| compound | space group | case | method | remark | work function [eV] |
|---|---|---|---|---|---|
| Ir5Pt (110) | P4/mmm, tetragonal | 7.7 Å thick film | DFT-r2SCAN | - | 5.6 |
| TiMo4S8Se2 | - | neutral selenium antisite on the molybdenum site (site 3 of 4) in a sheet, supercell of 30 atoms | MS-PBEl | doubtful | 5.5 |
| Pu2Ni2Sn | P4/mbm | (100) surface, 3.5 Å film | DFT-PBEsol | not the ground state | 2.9 |
| NiAu2In (100) | I4/mmm, tetragonal | 8.1 Å thick film | BEEF-vdW | - | 4.8 |
| YCo4Sn2Ge4 (001) | I-42m, tetragonal | 12.5 Å thick film | DFT-PBEsol | - | 4.8 |
| ZrAg4 | - | thin film exposing the (110) face, approximately 14 Å thick, {210} in cubic notation, with copper replacing the outermost silver | vdW-DF-cx | - | 4.6 |
| Pd2Al (001) | Pnma, orthorhombic | 15.6 Å thick film | r2SCAN+rVV10 | - | 4.5 |
| Pt5Sn (100) | Cmmm, orthorhombic | 10.0 Å thick film | DFT-HSE06 | - | 5.2 |
| scandium monoselenide (11-20) | P63/mmc, hexagonal | 7.5 Å thick film | DFT-PBEsol | - | 3.3 |
| ScHfRhZn | P4mm | (110) surface, 4.6 Å film | DFT-PBEsol | - | 3.9 |
| MgAu4CuAl2 (10-10) | R-3m, rhombohedral | 3.9 Å thick film | DFT-r2SCAN | - | 4.2 |
| Ru4RhAl5 | - | thin film exposing the (110) face, approximately 9 Å thick, {310} in cubic notation, with gallium replacing the outermost aluminum | DFT-HSE06 | - | 4.2 |
| CuIn5 | I4/mcm | (100) surface, 7.0 Å film | DFT-r2SCAN | - | 4.1 |
| ScHfN2 (11-20) | R-3m, rhombohedral | 6.3 Å thick film | HSE12s | - | 3.1 |
| NbCrP (10-10) | P-62m, hexagonal | 5.5 Å thick film | HSE03 | doubtful | 4.0 |
| CaRhSn2 | - | thin film exposing the (001) face, thickness t ≈ 15 Å | rVV10 | - | 4.2 |
| W7Co6 (10-11) | R-3m, rhombohedral | 4.1 Å thick film | r2SCAN+rVV10 | - | 4.7 |
| Hf5Zn | Cmmm | (010) surface, 6.5 Å film | DFT-PBEsol | - | 4.0 |
| BaZn | Pm-3m | (110) surface, 5.6 Å film | vdW-DF3-opt1 | - | 2.6 |
| W2CoPt (100) | I4/mmm, tetragonal | 5.6 Å thick film | HSE03+SOC | - | 4.5 |
| Hf2TiTe6 | R-3, rhombohedral | 2D form, 1 ML | rVV10 | doubtful | 4.9 |
| ZrPd3 (100) | I4/mmm, tetragonal | 7.9 Å thick film | DFT-r2SCAN | - | 4.2 |
| Sr2Pd3 (110) | Cmce, orthorhombic | 7.2 Å thick film | r2SCAN+D3(BJ)-ATM | - | 3.2 |
| BaZn2Sb2 (100) | P4/nmm, tetragonal | 12.6 Å thick film | BEEF-vdW | - | 3.9 |